DFT results

[PBE0@PBE] Al₃AsP₂ in P3m1, -1.5% [11̄00] uniaxial strain: calculated smallest direct gap = 3.225 eV
[DFT (PBE)] CdO₇Si₂Sn in C2, biaxially strained by -1.5% in the (001) plane: calculated smallest direct gap = 2.900 eV
[HSE06@PBE] cinnabar-type mercury oxide, [11̄00] axis strained by +1.5%, remaining dimensions unchanged: calculated smallest direct gap = 2.419 eV
[PBE0] Pb₄S₃Se in R3̄m: calculated smallest direct gap = 1.245 eV